Simulation summary

formula & system & theory & remark & ΔG(TS6, Si–O cleavage) vs. separated reactants at 25 °C [kJ mol⁻¹] \\
\hline
H$_2$O$_2$ oxidation of the Si-Si bond in SiF$_3$-SiF$_3$, a cluster model of silicon, in water & 3 additional explicit water molecules, 1 M etchant, stepwise oxidation & ωB97M-V/C-PCM//B3LYP-D4 & this method missed its lab check; no saddle was found, so a constrained structure stands in for it & 13.9 \\